Formula & Symmetry & Method & Result \\
\hline
LaCrO4(OH) & P2_1/c, monoclinic & r2SCAN shifted to the HSE06 gap & refractive index at long wavelengths 2.06; electronic permittivity 4.24; refractive index at 589 nm 2.14; birefringence at long wavelengths 0.044; birefringence at 589 nm 0.048; Abbe number 19 \\
CeB2O4F & Pbca & r2SCAN+U shifted to the HSE06 gap & refractive index at long wavelengths 1.64; electronic permittivity 2.69; refractive index at 589 nm 1.65; birefringence at long wavelengths 0.069; birefringence at 589 nm 0.071; Abbe number 82 \\
Tl$_{4}$Dy$_{3}$YS$_{8}$ & R-3m & r2SCAN+rVV10 shifted to the HSE06 gap & refractive index at long wavelengths 2.58; electronic permittivity 6.64; refractive index at 589 nm 2.75; birefringence at long wavelengths 0.080; birefringence at 589 nm 0.100; onset of direct absorption at 1 per μm 3.28 eV \\
Cu$_{2}$GaSbS$_{4}$ & Pmn2$_{1}$ & r2SCAN shifted to the HSE06 gap & refractive index at long wavelengths 3.07; electronic permittivity 9.44; refractive index at 589 nm 3.81; birefringence at long wavelengths 0.193; birefringence at 589 nm 0.726; onset of direct absorption at 1 per μm 1.69 eV \\